First-principles data

A W dopant on a Si site in 3C-SiC in F-43m, no. 216 (net spin 1 μB at charge +1 and 2 μB at charge 0) was studied in HISS (remark: such values missed their lab check), where its vertical optical emission energy, conduction band to defect, charge +1 before capture equals 0.44 eV, its E_abs for electron photoemission to the conduction band from q = 0 (vertical) equals 1.14 eV, its E_em^vert (h⁺ capture, initial q = 0) equals 1.61 eV and its vertical excitation energy from the VBM to the defect level, initial charge state +1 equals 2.32 eV. Within HISS, a F dopant on a N site next to a S dopant on a N site in hexagonal GaN (net spin 1 μB at charge +2 and 0 μB at charge +1) (remark: one charge is never the lowest (negative U); the pair isn't bound at some charges; such values missed their lab check) is found to have a vertical optical emission energy, conduction band to defect, charge +2 before capture of 0.83 eV, an E_abs for electron photoemission to the conduction band from q = +1 (vertical) of 3.24 eV, an E_em^vert (h⁺ capture, initial q = +1) of 0.82 eV and a vertical excitation energy from the VBM to the defect level, initial charge state +2 of 3.23 eV.